Simulation summary

Formula & Case & Method & Remark & log10 of the ratio of the uptake rate on Cu(111) to that on HfO$_2$ at 150 °C & log10 of the ratio of the uptake rate on Cu(111) to that on HfO$_2$ at 250 °C \\
\hline
bare Cu(111) as against amorphous HfO$_2$ with 6.7 × 10¹⁴ OH/cm² & initial uptake of (cyclopentadienyl)tris(dimethylamido)hafnium after the inhibitor butanethiol (100 Pa; a layer with a one-molecule gap in each cell wherever it stays), precursor partial pressure 10 Pa & transition-state theory on r2SCAN+rVV10 (no better than guessing on published processes) & this method missed its lab check on sticking probabilities; first steps on ideal surfaces, not a film's selectivity; one patch of a glass that a learned potential made; this approach missed its lab check on selectivity; uptake on Cu(111) is rough; uptake on HfO2 is rough & -30.2 & -23.7 \\